Crystal & Space group & System & Theory & Remark & Result \\
\hline
LaAu2Ge2 & I4/mmm & - & r2SCAN+SOC & - & density of states within about 0.4 eV of the Fermi level 0.280 states/eV per atom \\
MoTi$_2$Sb (110) & #123 & 12.0 Å film & WC & - & density of states within about 0.2 eV of the Fermi level 0.887 states/eV per atom \\
Li2ZnSiSe2Te2 & C2 & - & PBEsol & - & lattice constant a 13.35 Å; lattice constant b 5.735 Å; lattice constant c 5.660 Å; density 4.346 g/cm³; mean distance to the nearest neighbour 2.426 Å; β of the conventional cell 113.4 ° \\
GaAl$_5$Cu$_4$Sc$_2$ & #65 & - & optB86b-vdW & doubtful: it includes the strain energy of another functional's geometry & formation energy -0.33 eV/atom \\
Al$_5$GaPAs$_5$ & #25 & neutral Al$_{As}$ (site 5 of 5), 24-atom cell & r2SCAN & - & mean outward shift of the defect site's first shell of neighbours 0.112 Å; largest shift of a host atom 0.146 Å \\
CoAg & P-3m1 & (10-10) surface, 4.7 Å film & r2SCAN & - & surface energy 1.16 J/m2 \\
InCo$_2$Y & #51 & - & PBEsol+DMFT & - & largest lasting moment of a d shell in the paramagnet 0.909 μB; largest instantaneous moment of a d shell 1.628 μB \\
Mo$_3$TiSe$_3$Te$_5$ & #1 & S$_{Se}$ (next to 1 Mo and 2 Ti), 1 in 6 & r2SCAN & - & density of states within about 0.4 eV of the Fermi level 0.422 states/eV per atom \\